First-principles data

crystal	system	theory	result
gaseous IrCp(C2H4)⁻	doublet, anion of: (cyclopentadienyl)(ethylene)iridium	ωB97X-D3(BJ)	shortest centre–ligand Ir–C bond distance 2.074 angstrom; center-to-ligand d_max(Ir–C) 2.270 angstrom; C2H4-Ir-Cp angle 169 degrees
gaseous IrCp(N2)⁻	doublet, anion of: (cyclopentadienyl)(dinitrogen)iridium	ωB97X-D3(BJ)	shortest centre–ligand Ir–C bond distance 2.242 angstrom; center-to-ligand d_max(Ir–C) 2.302 angstrom; distance between the central Ir atom and a coordinating N atom 1.850 angstrom; Cp–Ir–N bond angle 155 deg
gaseous Ir(C5Me5)(chd)	chd: 1,3-cyclohexadiene	PBE0-D3(BJ)	shortest Ir-C distance, centre to ligand 2.109 angstrom; max. Ir-C bond length (central atom to ligand) 2.244 angstrom; q_IAO of the central Ir 0.76 e; Q_Bader of the central Ir 0.54 e
gaseous Ir(allyl)(CO)3	-	PBE0-D3(BJ)	shortest Ir-C distance, centre to ligand 1.900 angstrom; max. Ir-C bond length (central atom to ligand) 2.202 angstrom; q_IAO of the central Ir 0.83 e; Q_Bader of the central Ir 0.59 e
gaseous Ir(MeCp)(chd)⁺	doublet, cation of: (1,3-cyclohexadiene)(methylcyclopentadienyl)iridium	ωB97X-D3(BJ)	shortest centre–ligand Ir–C bond distance 2.150 angstrom; center-to-ligand d_max(Ir–C) 2.221 angstrom; MeCp-Ir-chd angle 163 degrees
gaseous IrCp(C2H4)(CO)⁺	doublet, cation of: carbonyl(cyclopentadienyl)(ethylene)iridium	ωB97X-D3(BJ)	shortest centre–ligand Ir–C bond distance 1.909 angstrom; center-to-ligand d_max(Ir–C) 2.247 angstrom; C-Ir-C2H4 angle 94 degrees; C–Ir–Cp(centroid) 131 deg; C2H4-Ir-Cp angle 130 degrees
gaseous IrCp(C2Me2)⁺	doublet, cation of: (2-butyne)(cyclopentadienyl)iridium	ωB97X-D3(BJ)	shortest centre–ligand Ir–C bond distance 1.961 angstrom; center-to-ligand d_max(Ir–C) 2.254 angstrom; C2Me2-Ir-Cp angle 157 degrees
gaseous IrCp(NCMe)	name: (acetonitrile)(cyclopentadienyl)iridium	ωB97X-D3(BJ)	shortest centre–ligand Ir–C bond distance 2.177 angstrom; center-to-ligand d_max(Ir–C) 2.283 angstrom; d(Ir–N) 1.976 angstrom; Cp–Ir–N bond angle 147 deg
gaseous IrCp(C2H4)	name: (cyclopentadienyl)(ethylene)iridium	ωB97X-D3(BJ)	shortest centre–ligand Ir–C bond distance 2.064 angstrom; center-to-ligand d_max(Ir–C) 2.257 angstrom; C2H4-Ir-Cp angle 155 degrees
gaseous IrCp(CO)(PF3)	-	PBE0-D3(BJ)	shortest Ir-C distance, centre to ligand 1.841 angstrom; max. Ir-C bond length (central atom to ligand) 2.282 angstrom; R(Ir-P), central atom-ligand 2.129 angstrom; q_IAO of the central Ir 0.40 e; Q_Bader of the central Ir 0.27 e
gaseous IrCp(CO)2⁻	doublet, anion of: dicarbonyl(cyclopentadienyl)iridium	ωB97X-D3(BJ)	shortest centre–ligand Ir–C bond distance 1.822 angstrom; center-to-ligand d_max(Ir–C) 2.713 angstrom; C–Ir–C valence angle 98 deg; minimum C–Ir–Cp angle 128 deg; largest C–Ir–Cp(centroid) angle 134 deg